r2SCAN+rVV10 with HSE06 band edges predicts that Ag(111) on SrO(001) (rock salt structure) has an electron injection barrier of 2.66 eV. r2SCAN+rVV10 with HSE06 band edges gives the PbF2 (110)/AlAs (110) heterointerface an E_v(film) - E_v(substrate) of -3.00 eV and an E_c(film) - E_c(substrate) of 0.450 eV. DFT (r2SCAN) predicts that ZrAs (Fm-3m, no. 225) has a magnetic moment of 0.00 μB/atom. derived from HSE06 and from an estimate of the branch point (r2SCAN) predicts that Cd5SeS4 (R3m, no. 160) has a shifted branch-point energy relative to the valence band maximum of 1.460 eV. r2SCAN+rVV10 gives P63/mmc MoTe2(0001) on Pnma Ca2GeO4(101) a work of separation W_sep of 0.370 J/m², a shortest interatomic distance across the interface of 3.08 angstrom and an interfacial dipole of 0.566 eV. r2SCAN+rVV10 with HSE06 band edges gives Ia-3 Mg3P2(100) on Pnma BiCuS2(001) an E_v(film) - E_v(substrate) of -0.102 eV and an E_c(film) - E_c(substrate) of 0.928 eV. HSE06 + spin-orbit coupling predicts that the GaAs/In0.1875Ga0.8125As interface, pseudomorphic on In0.1875Ga0.8125As(001) has an E_c(second layer) - E_c(first layer) of -0.167 eV, an E_v(first layer) - E_v(second layer) of 0.0487 eV, a calculated band gap of the first layer of 1.10 eV and a calculated band gap of the second layer of 0.981 eV. a dielectric-dependent hybrid + spin-orbit coupling predicts that the BaSn0.5Ge0.5O3/LaScO3 interface, pseudomorphic on BaSn0.5Ge0.5O3(001) has an E_v(first layer) - E_v(second layer) of -0.305 eV, a calculated band gap of the first layer of 2.04 eV and a calculated band gap of the second layer of 6.18 eV. r2SCAN+rVV10 predicts that TaTiC2 (I41/amd, no. 141) has a work of adhesion to Ni(111) (r2SCAN+rVV10) of 3.34 J/m². HSE06 with r2SCAN's spin-orbit shift predicts that HfNBr on PtSe2 has a calculated band gap of the bottom layer of 1.74 eV and a calculated band gap of the top layer of 2.97 eV. r2SCAN+rVV10 gives BaS (100) covered by In (110) a shortest interatomic distance across the interface of 2.66 angstrom and an interfacial dipole of 1.38 eV. r2SCAN+rVV10 gives ZrY2N3 (P-3m1, no. 164) a work of adhesion to Cu(001) (r2SCAN+rVV10) of 2.10 J/m². r2SCAN+rVV10 predicts that RbSmSe2 (0001) covered by Ag (111) (remark: this method failed a lab check: work of separation) has a work of separation W_sep of 0.303 J/m². r2SCAN+rVV10 predicts that AlGa3N4 (010) [wurtzite (11-20)] covered by TaN (11-20) [P-6m2] has a shortest interatomic distance across the interface of 2.03 angstrom and an interfacial dipole of 0.392 eV. r2SCAN+rVV10 predicts that Ag(111) on KMgF3(110) (cubic perovskite structure) (remark: this method failed a lab check: a work of adhesion's change between two substrates) has a work of separation W_sep of 0.440 J/m², a work of adhesion (capped at twice the metal surface energy) of 0.443 J/m² and a Young contact angle θ_Y of 130 degrees. r2SCAN+rVV10 gives ZnTe (100) covered by AlInAs2 (100) [zincblende (110)], lattice match 2 a work of separation W_sep of 0.484 J/m², a shortest interatomic distance across the interface of 2.39 angstrom and an interfacial dipole of -0.00974 eV. r2SCAN+rVV10 with HSE06 band edges predicts that the RbLaSe2 (10-14)/ZnTe (110) heterointerface has an E_v(film) - E_v(substrate) of -0.760 eV and an E_c(film) - E_c(substrate) of 0.0765 eV. HSE06 + spin-orbit coupling predicts that the In0.8125Ga0.1875As0.625P0.375/In0.6875Ga0.3125As0.5P0.5 interface, pseudomorphic on InP(001) has an E_c(second layer) - E_c(first layer) of 0.0830 eV, an E_v(first layer) - E_v(second layer) of 0.0665 eV, a calculated band gap of the first layer of 0.796 eV and a calculated band gap of the second layer of 0.945 eV. r2SCAN+rVV10 with HSE06 band edges predicts that the Mg3P2 (110)/BaTe2 (112) heterointerface has an E_v(film) - E_v(substrate) of -0.957 eV and an E_c(film) - E_c(substrate) of 0.194 eV. r2SCAN+rVV10 predicts that Pt (111) covered by MgB2 (0001) has a work of separation W_sep of 4.55 J/m², a shortest interatomic distance across the interface of 2.09 angstrom and a contact potential difference of -0.124 eV. r2SCAN+rVV10 with HSE06 band edges gives Zr3Te (110)/PrScO3 (100) (remark: this method failed a lab check: a barrier's change between two metals on one substrate; 4f levels left out) an electron injection barrier of 1.69 eV and a hole injection barrier of 4.37 eV. r2SCAN+rVV10 with HSE06 band edges gives the trigonal GeO2 (10-11)/LiTa3O8 (110) heterointerface an E_v(film) - E_v(substrate) of -0.355 eV and an E_c(film) - E_c(substrate) of 0.172 eV. DFT (r2SCAN) gives InP (001) covered by V an interfacial energy γ of -0.539 J/m². r2SCAN+rVV10 with HSE06 band edges predicts that Imm2 Cu2SnTe3(010) on F-43m AlAs(100) (remark: this method failed a lab check: a barrier's change between two metals on one substrate) has an electron injection barrier of 1.10 eV and a hole injection barrier of 0.882 eV.